[DFT-r2SCAN] low-density amorphous InGaZnO4 (5.24 g/cm³), Zn atom (neighbours O at 1.97, 1.99, 2.02 and 2.09 Å; nearest metal Ga at 2.92 Å; 3.9 Å from the defect) at an O vacancy (charge +1; the missing O was bonded to 1 In, 1 Ga and 1 Zn; nearest metals Ga at 1.6 Å, Zn at 2.4 Å, In at 3.3 Å, Zn at 3.3 Å and Zn at 3.4 Å) (remark: not checked against measurements; a learned potential made the glass; the isotropic part lacks core polarization; this form is never the stable one in HSE06): isotropic ⁶⁷Zn hyperfine coupling = 16.0 MHz, principal ⁶⁷Zn hyperfine value (smallest in size) = 15.4 MHz, principal ⁶⁷Zn hyperfine value (middle in size) = 16.1 MHz, principal ⁶⁷Zn hyperfine value (largest in size) = 16.7 MHz